HfTa4As4 [I4/m, tetragonal] / DFT-r2SCAN / magnetic moment 0.00 μB per atom